Simulation summary

According to r²SCAN+rVV10, an unsupported 5-cation-layer ZrO₂ (101) slab cleaved from the centrosymmetric orthorhombic Pbcn phase (indexed on a 5.0 × 5.6 × 5.2 Å cell, bare) (remark: this method missed its lab check; the Pbcn crystal isn't quite a minimum; the film left that phase as it relaxed, and what it became depends on the search) has a relative change in interlayer spacing from the bulk value for cation layers 1 and 2 (layer 1 at the face with the higher vacuum level) of -47.7 %, a relative change in interlayer spacing from the bulk value for cation layers 2 and 3 (layer 1 at the face with the higher vacuum level) of 21.4 %, a relative change in interlayer spacing from the bulk value for cation layers 3 and 4 (layer 1 at the face with the higher vacuum level) of -3.3 % and a relative change in interlayer spacing from the bulk value for cation layers 4 and 5 (layer 1 at the face with the higher vacuum level) of -24.9 %.
At the r²SCAN+rVV10 level, an unsupported (100) nanosheet comprising 6 cationic layers of m-Hf₀.₅Zr₀.₅O₂ (P21/c) (Hf and Zr in alternate planes, at -3% biaxial strain, bare) (remark: this method missed its lab check) shows a relative change in interlayer spacing from the bulk value for cation layers 1 and 2 (layer 1 at the surface, mean of the two faces) of -1.5 %, a relative change in interlayer spacing from the bulk value for cation layers 2 and 3 (layer 1 at the surface, mean of the two faces) of 0.4 % and a relative change in interlayer spacing from the bulk value for cation layers 3 and 4 (layer 1 at the surface, mean of the two faces) of -0.2 %.
At the r²SCAN+rVV10 level, a free-standing (010) film of 6 cation layers cut from monoclinic (P21/c) HfO2 (with 1 × (O replaced by 2 Cl) on each face per 26 Å² cell) (remark: not checked against measurements) shows a relative change in interlayer spacing from the bulk value for cation layers 1 and 2 (layer 1 at the surface, mean of the two faces) of 3.8 %, a relative change in interlayer spacing from the bulk value for cation layers 2 and 3 (layer 1 at the surface, mean of the two faces) of -0.1 % and a relative change in interlayer spacing from the bulk value for cation layers 3 and 4 (layer 1 at the surface, mean of the two faces) of 0.3 %.